## In12C2P3N [P1]
HSE03 results
density of states within about 0.4 eV of the Fermi energy: 0.231 states/eV per atom

## Cd2SeTe [P3m1]
hybrid DFT (HSE06) results
calculated energy gap: 1.02 eV